formula & symmetry & theory & result \\
\hline
Ti$_3$ZrCrN$_5$ & Cm & DFT (PBEsol) & average nearest-neighbor distance around Cr (CN = 6) 2.119 Å; average nearest-neighbor distance around Zr (CN = 6) 2.171 Å \\
Ti3Cr2N5 & C2/m & DFT (PBEsol) & average nearest-neighbor distance around Cr (CN = 6) 2.068 Å \\